First-principles data

Q: What does r²SCAN give for RhAuSn2 (P-3m1)?
A: The heat of formation is -0.34 eV atom⁻¹.

Q: What does GGA-PBEsol give for monoclinic Mo9Pd2Pt (C2/m)?
A: The modulus of rigidity is 104 GPa and the Young's modulus is 277 GPa.

Q: What does r²SCAN give for tetragonal SbSnV3W13 (I4mm)?
A: The magnetic moment per atom is 0.00 Bohr magnetons per atom.

Task: estimate the HSE result for rhombohedral Mo3O8Pb2 (R3m).
Answer: calculated bandgap 2.18 eV

Task: estimate the r2SCAN+rVV10 result for hexagonal BaLiP (P63/mmc).
Answer: modulus of rigidity 32 GPa and Young's modulus 77 GPa

Q: What does G0W0@HSE06 give for triclinic SiTa2Te4 (P-1) (start: HSE06)?
A: The minimum direct energy gap Eg from HSE06-based G₀W₀ is 0.73 eV and the Eg^dir − Eg (HSE06+G0W0) is 0.43 eV.

Q: What does r²SCAN give for the (20-21) surface of Ti2ZnO (P63/mmc)?
A: The surface energy γ is 1.57 J m-2.

Task: estimate the r²SCAN result for tetragonal Ge4PtRh (P4/mmm).
Answer: volume per atom 17.5 Å3/atom

Task: estimate the HSE result for Cu2CdSnSe3S (Cm).
Answer: calculated Eg (direct) 0.74 eV and bandgap calculated with spin–orbit coupling (SOC) 0.68 eV

Task: estimate the r2SCAN+rVV10 result for Y2Mg3ONSe3Br (P21/m).
Answer: volume per atom 19.5 Å3/atom

Q: What does r²SCAN give for trigonal C4Cl2Sc2Zr3 (P-3m1)?
A: The mass per unit volume is 4.71 g/cm^3, the E_coh per atom is 6.65 eV atom⁻¹ and the electronic density of states at the Fermi level N(EF) is 0.125 per eV per atom.

Task: estimate the HSE result for triclinic ClCu7LiMo3O20 (P1).
Answer: heat of formation -1.10 eV atom⁻¹

Task: estimate the r2SCAN+rVV10 result for orthorhombic AlAs2In3Sb2 (P2221).
Answer: magnetic moment per atom 0.00 Bohr magnetons per atom

Task: estimate the r2SCAN+rVV10 result for the (010) surface of orthorhombic antiperovskite AsCa3N.
Answer: ionization potential 2.10 eV

Q: What does r2SCAN+rVV10 give for the (010) surface of orthorhombic MgSe2TeZn2 (Cmc21)?
A: The surface energy γ is 0.46 J m-2.

When Al3Pt2 (phase not stated) is measured, the density is 9.862 g/cm³ (phase stable below 1794 K, X-ray).
Q: What does r²SCAN give for trigonal Al3Pt2 (P-3m1)?
A: The mass per unit volume is 9.82 g/cm^3, the decomposition energy ΔEd (compound minus competing phases) is -59 meV atom⁻¹, the E_coh per atom is 5.51 eV atom⁻¹ and the electronic density of states at the Fermi level N(EF) is 0.17 per eV per atom.

Task: estimate the DD-RSH-CAM with spin-orbit coupling result for monoclinic arsenic anhydride (C2/c).
Answer: calculated bandgap 5.77 eV

Task: estimate the HSE result for trigonal HgS2Se2W2 (P-3m1).
Answer: calculated bandgap 0.36 eV

Task: estimate the r²SCAN result for cubic CrFeNa3O12V3 (Ia-3).
Answer: heat of formation -2.41 eV atom⁻¹

Task: estimate the r²SCAN result for the (114) surface of tetragonal Au6CdPd (I4/mmm) (slab: large).
Answer: adsorption energy E_ads of H at the r2SCAN level -0.11 eV, adsorption energy E_ads of O at the r2SCAN level 1.87 eV and difference in adsorption energies (H minus O) at the r²SCAN level -1.98 eV

Task: estimate the r2SCAN+rVV10 result for Li2HgGeTe4 (I-42m).
Answer: magnetic moment per atom 0.00 Bohr magnetons per atom

Q: What does r2SCAN+rVV10 give for monoclinic C6H5O3N (P21)?
A: The modulus of rigidity is 8 GPa and the Young's modulus is 21 GPa.

Q: What does r²SCAN give for rhombohedral Mo3N10Si2Ta2Ti2 (R3m)?
A: The magnetic moment per atom is 0.00 Bohr magnetons per atom.

Q: What does r²SCAN give for orthorhombic Ga15GeIr16Os16Ti16 (Fmm2)?
A: The modulus of rigidity is 126 GPa and the Young's modulus is 327 GPa.

Task: estimate the r2SCAN, with a whole hole result for tetragonal Cu2MoTe4 (I-42m) (element: Cu, hole: whole).
Answer: Cu K-edge E0 (first inflection, FCH) 8992.7 eV, Cu K-edge first-peak energy with a full core hole 8999.2 eV, σ_abs at the first Cu K-edge XAS peak (FCH) 0.0321 Mb and photon energy of the most intense Cu 1s NEXAFS resonance with a full core hole 8999.2 eV

Task: estimate the r²SCAN result for tetragonal Al10CuPtTi3 (P4/mmm).
Answer: volume per atom 15.6 Å3/atom

Q: What does r²SCAN give for trigonal Be24C9N4 (P-3m1)?
A: The volume per atom is 6.8 Å3/atom.

Q: What does r²SCAN give for the (211) surface of hexagonal AlCaY (P63/mmc)?
A: The surface energy γ is 0.91 J m-2.

Task: estimate the GGA-PBEsol result for tetragonal indium antimonate (P4/m).
Answer: volume per atom 15.4 Å3/atom

Q: What does r²SCAN give for orthorhombic Ac2CuO4 (Pbcm)?
A: The heat of formation is -2.81 eV atom⁻¹.

Task: estimate the r²SCAN result for triclinic Ge3O24P6Sr2Zn (P1).
Answer: heat of formation -2.38 eV atom⁻¹

Task: estimate the r²SCAN result for the (101) surface of AgInSiS4 (I-4) (remark: may be polar).
Answer: surface energy γ 0.52 J m-2